amorphous InGaO_x (In/Ga = 1/2), O atom (bonded to 2 In and 2 Ga at 1.84 to 2.29 Å), defect-free, melt-quenched sample 3 / LAK on r2SCAN geometries (remark: such values missed their lab check; a learned potential made the glass) / ¹⁷O NMR quadrupolar coupling parameter C_Q: -3.39 MHz
a-In–Ga–Zn–O with cation ratio In:Ga:Zn = 2:3:1, O atom (bonded to 1 In and 2 Ga at 1.84 to 2.14 Å), defect-free, melt-quenched sample 8 / r2SCAN with semicore states (remark: such values missed their lab check; a learned potential made the glass) / ¹⁷O NMR quadrupolar coupling parameter C_Q: 5.43 MHz